Calculated properties

Q: What does transition-state theory on ωB97M-V//r2SCAN+rVV10 give for the reaction O-[C3H9Si]* + TaCl5 → O-TaCl4* + [C3H9Si]Cl at a full inhibitor layer of (dimethylamino)trimethylsilane (bound by SiMe3(NMe2) + H* → SiC3H9* + C2H7N; 2.8 per nm²) on amorphous SiO2 with 4.1 OH per nm² (1.45 nm² cell, gas at 10 Pa) (remark: not checked against measurements; an unconfirmed saddle; one patch of a glass that a learned potential made; the slab has a lower form; with estimated vibrations)?
A: The k_B T² d ln k/dT for the reaction from the adsorbed state at 400 °C is 1.38 eV, the log10 of the rate constant from the adsorbed state in s⁻¹ at 400 °C is 4.1, the log10(k_rev/s⁻¹) at 400 °C is 4.3 and the log10 of the reaction probability at 400 °C is -9.1.